First-principles data

r²SCAN with spin-orbit coupling run on Ag2MgTe2 in Fdd2 finished: overall uniaxial spin fraction at the valence band maximum in r²SCAN = 87 %, spin splitting at the bottom of the conduction band with the r2SCAN meta-GGA = 0.000 meV, linear spin-splitting coefficient at the conduction band minimum (r2SCAN) = 0.14 eV Å, Rashba contribution to the spin texture at the conduction band edge (r2SCAN) = 87 %, single-axis share of the spin texture at the conduction band minimum in r²SCAN = 84 %, r2SCAN overall share of conduction-band-edge spins along a single axis = 84 %